{"compound": "amorphous SiO2 surface with an OH density of 4.1 nm⁻²", "system": "MoCl5 adsorbed on a full inhibitor layer of butyltrihydroxysilane (bound by Si(nBu)(OH)3 + H* → SiC4H11O2* + H2O; 2.8 per nm²), simulation cell cross-section 1.45 nm²", "method": "transition-state theory on optB88-vdW//r2SCAN+rVV10", "remark": "not checked against measurements; one patch of a glass that a learned potential made; the slab has a lower form; with estimated vibrations", "Arrhenius activation energy of molecular desorption (400 °C) [eV]": 1.22, "log10 of the rate constant of molecular desorption in s⁻¹ (250 °C)": 5.7, "log10 of the rate constant of molecular desorption in s⁻¹ (400 °C)": 8.3, "log10 of the rate constant of molecular desorption in s⁻¹ (550 °C)": 10.0}